First-principles data

Formula, Case, Method, Remark, Result
"amorphous SiO2 with 4.1 OH per nm², carrying the product of O-H* + Ru(dmpd)2 → O-Ru(dmpd)* + Hdmpd", "reaction Ru(dmpd)* + H2 → RuH* + Hdmpd, 1.45 nm² cell", ωB97M-V//r2SCAN+rVV10, not checked against measurements; a spin crossing wasn't calculated; one patch of a glass that a learned potential made; the precursor's own reaction is doubtful; the slab has a lower form, energy barrier with respect to the adsorbed state 0.42 eV; apparent activation energy relative to the separated reactants -0.20 eV
Si(001)-(2×1):Cl, "reaction H2(g) + Cl* → H* + HCl(g) (exchange with a surface group; the two bonds swap partners) at a surface Si atom, surface supercell of 2.36 nm²", ωB97M-V//r2SCAN+rVV10 with a CCSD(T) cluster correction, not checked against measurements, "activation energy with respect to the adsorbed reactant 2.16 eV; TS energy vs. separated reactants 2.12 eV; energy barrier of the reverse surface reaction, from adsorbed products 1.55 eV"